First-principles data

D022 Pd3Ta was studied in r²SCAN + Boltzmann transport (remark: this method missed its lab check), where its phonon-limited electrical resistivity along a at 373 K equals 11.4 μΩ·cm, its c-axis phonon-limited resistivity at 373 K equals 15.8 μΩ·cm and its ρ_ph,avg at 373 K (average over directions) equals 12.6 μΩ·cm.
δ-Al3Ni2 was studied in RPBE + Boltzmann transport (remark: the same calculation in r2SCAN missed its lab check), where its phonon-limited electrical resistivity along a at 373 K equals 6.79 μΩ·cm, its c-axis phonon-limited resistivity at 373 K equals 9.61 μΩ·cm and its ρ_ph,avg at 373 K (average over directions) equals 7.53 μΩ·cm.
orthorhombic PdLa [Cmcm, orthorhombic] was studied in r²SCAN + SOC + Boltzmann transport (remark: the same calculation in r2SCAN missed its lab check), where its phonon-limited electrical resistivity along a at 373 K equals 30.6 μΩ·cm, its ρ_ph along the b axis at 373 K equals 39.8 μΩ·cm, its c-axis phonon-limited resistivity at 373 K equals 22.4 μΩ·cm and its ρ_ph,avg at 373 K (average over directions) equals 29.3 μΩ·cm.
SnTi2C MAX phase was studied in r²SCAN + SOC + Boltzmann transport (remark: the same calculation in r2SCAN missed its lab check), where its phonon-limited electrical resistivity along a at 373 K equals 14.9 μΩ·cm, its c-axis phonon-limited resistivity at 373 K equals 38.9 μΩ·cm and its ρ_ph,avg at 373 K (average over directions) equals 18.8 μΩ·cm.